the gas-phase abstraction WO2Cl2 + GeH3 → WO2Cl + GeH3Cl by transition-state theory with Eckart tunneling on PBE0-D3(BJ)//ωB97X-D3(BJ) (remark: not checked against measurements; strong spin-orbit coupling is left out) -> log10 of the high-pressure-limit rate constant (cm³ molecule⁻¹ s⁻¹) at 100 °C -15.2, log10 of the high-pressure-limit rate constant (cm³ molecule⁻¹ s⁻¹) at 200 °C -14.8, log10 of the high-pressure-limit rate constant (cm³ molecule⁻¹ s⁻¹) at 300 °C -14.6, log10 of the high-pressure-limit rate constant (cm³ molecule⁻¹ s⁻¹) at 400 °C -14.4
gas-phase reaction Ir(hfac)(CO)2 + AlCl3 → IrCl(CO)2 + Al(hfac)Cl2, hfac: hexafluoroacetylacetonate by transition-state theory with Eckart tunneling on r²SCAN-D4//ωB97X-D3(BJ) (remark: not checked against measurements; overstated, as the saddle lies below the reactants) -> log10 of the high-pressure-limit rate constant (cm³ molecule⁻¹ s⁻¹) at 100 °C -10.1, log10 of the high-pressure-limit rate constant (cm³ molecule⁻¹ s⁻¹) at 200 °C -11.2, log10 of the high-pressure-limit rate constant (cm³ molecule⁻¹ s⁻¹) at 300 °C -12.0, log10 of the high-pressure-limit rate constant (cm³ molecule⁻¹ s⁻¹) at 400 °C -12.6
the gas-phase ligand exchange WH2Cl4 + SiH4 → WH3Cl3 + SiH3Cl by transition-state theory with Eckart tunneling on CCSD(T)//ωB97X-D3(BJ) (remark: not checked against measurements; a lower saddle may exist; its basis overbinds saddles with such heavy atoms, so the barrier is probably too low) -> log10 of the high-pressure-limit rate constant (cm³ molecule⁻¹ s⁻¹) at 100 °C -18.9, log10 of the high-pressure-limit rate constant (cm³ molecule⁻¹ s⁻¹) at 200 °C -17.8, log10 of the high-pressure-limit rate constant (cm³ molecule⁻¹ s⁻¹) at 300 °C -17.2, log10 of the high-pressure-limit rate constant (cm³ molecule⁻¹ s⁻¹) at 400 °C -16.6
insertion reaction SiH2I2 + SiF2 → SiH2ISiF2I in the gas phase by transition-state theory with Eckart tunneling on r²SCAN-D4//ωB97X-D3(BJ) (remark: the same calculation in ωB97M-V missed its lab check on rates; may be far slower at low pressure) -> log10 of the high-pressure-limit rate constant (cm³ molecule⁻¹ s⁻¹) at 100 °C -18.6, log10 of the high-pressure-limit rate constant (cm³ molecule⁻¹ s⁻¹) at 200 °C -17.7, log10 of the high-pressure-limit rate constant (cm³ molecule⁻¹ s⁻¹) at 300 °C -17.1, log10 of the high-pressure-limit rate constant (cm³ molecule⁻¹ s⁻¹) at 400 °C -16.7
homogeneous gas reaction in which RhCl3 oxidatively adds H2O to afford RhH(OH)Cl3 by transition-state theory with Eckart tunneling on CCSD(T)//ωB97X-D3(BJ) (remark: the same calculation in ωB97M-V missed its lab check on rates; a ground state's spin is unsure; needs a change of spin, so may be far slower; may be far slower at low pressure; a path in another spin may be far faster; its basis overbinds saddles with such heavy atoms, so the barrier is probably too low) -> triplet-channel log₁₀[k_∞(100 °C)/(cm³ molecule⁻¹ s⁻¹)] -30.5, triplet-channel log₁₀[k_∞(200 °C)/(cm³ molecule⁻¹ s⁻¹)] -26.8, triplet-channel log₁₀[k_∞(300 °C)/(cm³ molecule⁻¹ s⁻¹)] -24.2, triplet-channel log₁₀[k_∞(400 °C)/(cm³ molecule⁻¹ s⁻¹)] -22.4
gas-phase addition W((CH3)3CN)2(N(CH3)2)2 + H2 → WH((CH3)3CNH)((CH3)3CN)(N(CH3)2)2 by transition-state theory with Eckart tunneling on r²SCAN-D4//ωB97X-D3(BJ) (remark: not checked against measurements; may be far slower at low pressure) -> log10 of the high-pressure-limit rate constant (cm³ molecule⁻¹ s⁻¹) at 100 °C -30.7, log10 of the high-pressure-limit rate constant (cm³ molecule⁻¹ s⁻¹) at 200 °C -27.1, log10 of the high-pressure-limit rate constant (cm³ molecule⁻¹ s⁻¹) at 300 °C -24.6, log10 of the high-pressure-limit rate constant (cm³ molecule⁻¹ s⁻¹) at 400 °C -22.8
gas-phase protolysis Nb((CH3)3CN)(N(CH3)2)3 + CH3OH → Nb((CH3)3CN)(N(CH3)2)2(CH3O) + HN(CH3)2 by transition-state theory with Eckart tunneling on r²SCAN-D4//ωB97X-D3(BJ) (remark: the same calculation in ωB97M-V missed its lab check on rates; overstated, as the saddle lies below the reactants) -> log10 of the high-pressure-limit rate constant (cm³ molecule⁻¹ s⁻¹) at 100 °C -10.9, log10 of the high-pressure-limit rate constant (cm³ molecule⁻¹ s⁻¹) at 200 °C -11.8, log10 of the high-pressure-limit rate constant (cm³ molecule⁻¹ s⁻¹) at 300 °C -12.2, log10 of the high-pressure-limit rate constant (cm³ molecule⁻¹ s⁻¹) at 400 °C -12.6
gas-phase ligand exchange MoCp2Cl2 + AlCl3 → MoCpCl3 + AlCpCl2 by transition-state theory with Eckart tunneling on PBE0-D3(BJ)//ωB97X-D3(BJ) (remark: not checked against measurements; one step's saddle wasn't found in DFT; needs a change of spin, so may be far slower; another path, which needs no crossing of spins, may set the rate; the pair may be trapped as a complex) -> triplet-channel log₁₀[k_∞(100 °C)/(cm³ molecule⁻¹ s⁻¹)] -20.5, triplet-channel log₁₀[k_∞(200 °C)/(cm³ molecule⁻¹ s⁻¹)] -19.3, triplet-channel log₁₀[k_∞(300 °C)/(cm³ molecule⁻¹ s⁻¹)] -18.5, triplet-channel log₁₀[k_∞(400 °C)/(cm³ molecule⁻¹ s⁻¹)] -17.9
gas-phase reaction Ni(CH2CHCH2)2 + PH3 → Ni(CH2CHCH2)(PH2) + CH3CHCH2 by transition-state theory with Eckart tunneling on CCSD(T)//ωB97X-D3(BJ) (remark: the same calculation in ωB97M-V missed its lab check on rates; a large T1 diagnostic; its basis overbinds saddles with such heavy atoms, so the barrier is probably too low) -> log10 of the high-pressure-limit rate constant (cm³ molecule⁻¹ s⁻¹) at 100 °C -24.6, log10 of the high-pressure-limit rate constant (cm³ molecule⁻¹ s⁻¹) at 200 °C -22.2, log10 of the high-pressure-limit rate constant (cm³ molecule⁻¹ s⁻¹) at 300 °C -20.6, log10 of the high-pressure-limit rate constant (cm³ molecule⁻¹ s⁻¹) at 400 °C -19.4
gas-phase ligand exchange Co(acac)2 + SiCl4 → Co(acac)Cl + SiCl3OC(CH3)(CHC(CH3)(O)), acac: acetylacetonate by transition-state theory with Eckart tunneling on ωB97M-V//ωB97X-D3(BJ) (remark: not checked against measurements) -> log10 of the high-pressure-limit rate constant (cm³ molecule⁻¹ s⁻¹) at 100 °C -18.8, log10 of the high-pressure-limit rate constant (cm³ molecule⁻¹ s⁻¹) at 200 °C -18.1, log10 of the high-pressure-limit rate constant (cm³ molecule⁻¹ s⁻¹) at 300 °C -17.5, log10 of the high-pressure-limit rate constant (cm³ molecule⁻¹ s⁻¹) at 400 °C -17.1
gas-phase abstraction Pt(CH3)2(cod) + NH2 → Pt(cyclo[CH2CH2CHCHCH2CHCHCH])(CH3)2 + NH3, cod: 1,5-cyclooctadiene by transition-state theory with Eckart tunneling on PW6B95-D3(BJ)//ωB97X-D3(BJ) (remark: not checked against measurements) -> log10 of the high-pressure-limit rate constant (cm³ molecule⁻¹ s⁻¹) at 100 °C -13.8, log10 of the high-pressure-limit rate constant (cm³ molecule⁻¹ s⁻¹) at 200 °C -13.7, log10 of the high-pressure-limit rate constant (cm³ molecule⁻¹ s⁻¹) at 300 °C -13.5, log10 of the high-pressure-limit rate constant (cm³ molecule⁻¹ s⁻¹) at 400 °C -13.4
gas-phase protolysis Ir(EtCp)(CO)2 + HI → IrI(CO)2 + EtCpH, EtCpH: 1-ethylcyclopentadiene by transition-state theory with Eckart tunneling on PW6B95-D3(BJ)//ωB97X-D3(BJ) (remark: the same calculation in ωB97M-V missed its lab check on rates) -> log10 of the high-pressure-limit rate constant (cm³ molecule⁻¹ s⁻¹) at 100 °C -26.5, log10 of the high-pressure-limit rate constant (cm³ molecule⁻¹ s⁻¹) at 200 °C -23.9, log10 of the high-pressure-limit rate constant (cm³ molecule⁻¹ s⁻¹) at 300 °C -22.1, log10 of the high-pressure-limit rate constant (cm³ molecule⁻¹ s⁻¹) at 400 °C -20.9
ligand-exchange pathway from MoO2F2 + BCl3 to MoO2ClF + BCl2F in the gas phase by transition-state theory with Eckart tunneling on PBE0-D3(BJ)//ωB97X-D3(BJ) (remark: not checked against measurements) -> log10 of the high-pressure-limit rate constant (cm³ molecule⁻¹ s⁻¹) at 100 °C -17.0, log10 of the high-pressure-limit rate constant (cm³ molecule⁻¹ s⁻¹) at 200 °C -16.4, log10 of the high-pressure-limit rate constant (cm³ molecule⁻¹ s⁻¹) at 300 °C -16.1, log10 of the high-pressure-limit rate constant (cm³ molecule⁻¹ s⁻¹) at 400 °C -15.8
insertion reaction TiBr4 + GeH2 → Ti(GeH2Br)Br3 in the gas phase by transition-state theory with Eckart tunneling on ωB97M-V//ωB97X-D3(BJ) (remark: this method missed its lab check on rates; overstated, as the saddle lies below the reactants; may be far slower at low pressure) -> log10 of the high-pressure-limit rate constant (cm³ molecule⁻¹ s⁻¹) at 100 °C -10.2, log10 of the high-pressure-limit rate constant (cm³ molecule⁻¹ s⁻¹) at 200 °C -10.8, log10 of the high-pressure-limit rate constant (cm³ molecule⁻¹ s⁻¹) at 300 °C -11.2, log10 of the high-pressure-limit rate constant (cm³ molecule⁻¹ s⁻¹) at 400 °C -11.4
Cl + Ti(CH3)Cl3 → HCl + Ti(CH2)Cl3 (abstraction, gas phase) by transition-state theory with Eckart tunneling on PBE0-D3(BJ)//ωB97X-D3(BJ) (remark: not checked against measurements) -> log10 of the high-pressure-limit rate constant (cm³ molecule⁻¹ s⁻¹) at 100 °C -9.6, log10 of the high-pressure-limit rate constant (cm³ molecule⁻¹ s⁻¹) at 200 °C -9.8, log10 of the high-pressure-limit rate constant (cm³ molecule⁻¹ s⁻¹) at 300 °C -10.1, log10 of the high-pressure-limit rate constant (cm³ molecule⁻¹ s⁻¹) at 400 °C -10.3
gas-phase reaction Ru(cyclo[CHCHCHCHN])(EtCp) + Si(OH)3(Si(OH)3) → Ru(cyclo[CHCHCHCHN])(Si(OH)3) + Si(OH)3(cyclo[C(CH2CH3)CHCHCHCH]), second reactant: a molecular model of an oxygen vacancy, which is an Si-Si bond; surface modeled: silica by transition-state theory with Eckart tunneling on PBE0-D3(BJ)//ωB97X-D3(BJ) (remark: not checked against measurements; in ωB97M-V at 300 °C it's limited by the products' separation, so only an upper bound; the new group bends back onto the metal, which a surface may not allow) -> log10 of the high-pressure-limit rate constant (cm³ molecule⁻¹ s⁻¹) at 100 °C -49.5, log10 of the high-pressure-limit rate constant (cm³ molecule⁻¹ s⁻¹) at 200 °C -40.8, log10 of the high-pressure-limit rate constant (cm³ molecule⁻¹ s⁻¹) at 300 °C -35.2, log10 of the high-pressure-limit rate constant (cm³ molecule⁻¹ s⁻¹) at 400 °C -31.2